- 4H-silicon carbide, Ag dopant on a Si site (AgSi), substitutional site 2b, coordination number 4 with C ligands, mean bond length at the site 1.89 Å: HSE06 nearest-neighbour Ag–C distance, charge state +1 2.12 Å, off-centre displacement of the Ag atom at charge +1 0.01 Å, nearest-neighbour Ag–C distance, charge state 0 2.13 Å, off-centre displacement of the Ag atom at charge 0 0.01 Å, nearest-neighbour Ag–C distance, charge state -1 2.12 Å, off-centre displacement of the Ag atom at charge -1 0.05 Å